crystal, symmetry, case, theory, remark, result, experimental value
HfTi3Sn2, P-3m1, P-3m1 order with 57% unlike pairs, r2SCAN meta-GGA, -, mass per unit volume 8.200 g/cm³; mean nearest-neighbour (NN) spacing 2.794 angstrom, -
C10H10Cl6IN2P, C2/m, -, PET-MAD-S 1.6+D3(BJ) (machine-learned potential), without LO-TO splitting, highest optical phonon frequency at Γ 3211 cm⁻¹, -
AuPdP2, P-3m1, at 2 GPa, DFT (PBEsol), -, stiffness matrix element C44 -3.48 GPa, -
SnZnAg2S4, I-42m, -, DFT-LDA, -, volume per atom 21.5 Å^3/atom, -
AuBGeS4, I-4, on the lattice of AgBGeS4, MS0, doubtful, electron effective mass m* 0.20 m_e, -
In2Pd2AgNi, P3m1, -1% biaxial strain in the (11-20) plane, HSE06 hybrid DFT, -, N(E) within ~0.2 eV of E_F 0.330 states/eV per atom; ΔE vs. the undeformed cell 1.690 meV/atom; mean in-plane normal stress in the tension-positive convention -1.990 GPa, -
Zn5Au2Y, Immm, +1.5% biaxial strain in the (001) plane, r2SCAN meta-GGA, -, N(E) within ~0.2 eV of E_F 0.358 states/eV per atom; ΔE vs. the undeformed cell 2.583 meV/atom; mean in-plane normal stress in the tension-positive convention 1.461 GPa, -
Mn5V4O12, C2/c, -, HSE06 hybrid DFT, -, maximum atom-resolved spin moment 4.233 Bohr magnetons, -
NbTi2Hf2N5, R-3m, -, r2SCAN meta-GGA, -, unit-cell parameter a 3.116 angstrom; length of lattice vector c 37.96 angstrom; mass per unit volume 9.608 g/cm³; mean nearest-neighbour (NN) spacing 2.184 angstrom; shortest N–X distance (X in the first shell) 2.131 angstrom; longest N–X distance (X = first-shell neighbor) 2.251 angstrom, -
Pt3NiTe4, Fmmm, +1% biaxial strain in the (001) plane, r2SCAN meta-GGA, -, unit-cell parameter a 7.833 angstrom; lattice constant b 7.989 angstrom; length of lattice vector c 13.33 angstrom; mass per unit volume 9.193 g/cm³; mean nearest-neighbour (NN) spacing 2.550 angstrom; shortest Ni–X distance (X in the first shell) 2.514 angstrom, -
GaW3C2, P63/mmc, at 16 GPa, HSE06 hybrid DFT, -, N(E) within ~0.4 eV of E_F 0.460 states/eV per atom, -
Ru6FeW, P4/mmm, +3.38% shear strain between [001] and [110], DFT (PBEsol), not the ground state, calculated band gap 0.00 eV, -
6R-TaSe2, -, -1% biaxial strain in the (0001) plane, r2SCAN+D3(BJ), -, calculated band gap 0.00 eV, "unstrained TaSe2 (2H, P63/mmc): band gap 0 eV (a metal, no gap)"
MnGe3SSe3, Cm, -, r2SCAN meta-GGA, not the ground state, volume per atom 21.7 Å^3/atom, -
HgSbAs, R3m, -, HSE06+D3(BJ), -, calculated band gap 0.00 eV, -
Ni2PtCoSi4, Pm, -, PET-OMat-S (machine-learned potential), -, volume per atom 12.9 Å^3/atom, -
Ge2Cd2STe3, P4/mmm, -, SCAN, -, N(E) within ~0.2 eV of E_F 0.199 states/eV per atom, -
Cr2TiS6, C2/m, +0.75% uniaxial strain along [010], rVV10, -, longest S–X distance (X = first-shell neighbor) 2.435 angstrom; mean lateral strain ε_lat -0.216 %, -
C6F8O4, P-1, -, r2SCAN+D3(BJ), -, mass per unit volume 2.227 g/cm³; mean nearest-neighbour (NN) spacing 1.300 angstrom; unit-cell parameter a 4.408 angstrom; lattice constant b 5.296 angstrom; length of lattice vector c 9.815 angstrom; avg. 1NN shell distance (F site) 1.324 angstrom, -
Pd7Mn3, C2/m, spins alternating (010) planes, DFT-LDA, doubtful: it includes the strain energy of another functional's geometry, total energy relative to the ferromagnetically initialized calculation -104.0 meV per Mn atom, -
HgSn2Pb2Te5, P1, -, PET-OMAD-S (machine-learned potential), -, lowest Γ-point phonon frequency excluding acoustic modes (imaginary reported as negative) 11.26 cm⁻¹, -
In5Pt2Zr, I4/mmm, on the lattice of ZrNi2In5, DFT (PBEsol), -, N(E) within ~0.2 eV of E_F 0.257 states/eV per atom, -
In3AgIr2Y3, P-62m, at 4 GPa, revTPSS, -, N(E) within ~0.2 eV of E_F 0.611 states/eV per atom, -
cubic perovskite NbSrO3, -, "+1.6% biaxial strain in the (111) plane, other dimensions held", LAK, -, N(E) within ~0.2 eV of E_F 0.258 states/eV per atom, -